{"formula": "Zr5Te6", "sg": "P-3m1, No. 164", "xc": "LDA", "density of states N(E) averaged over approximately E_F ± 0.4 eV [states/eV per atom]": 0.627}
{"formula": "Ti5CuSb2", "sg": "C2/c, No. 15", "case": "neutral Ti vacancy (15-fold site), 32 atoms/cell", "xc": "PBEsol", "density of states N(E) averaged over approximately E_F ± 0.4 eV [states/eV per atom]": 1.177}
{"formula": "Y2TaPd9", "sg": "P4/mmm", "case": "neutral Pd vacancy (site 4 of 4), 24-atom cell", "xc": "HSE06", "density of states N(E) averaged over approximately E_F ± 0.4 eV [states/eV per atom]": 0.148}
{"formula": "TiMo2TaS8", "sg": "P-6m2, No. 187", "case": "Re atom occupying a Mo lattice site, 1 out of 6", "xc": "HSE06", "remark": "doubtful: the cells may be in different spin or electronic states, so their differences needn't come from the stated change", "density of states N(E) averaged over approximately E_F ± 0.4 eV [states/eV per atom]": 0.235}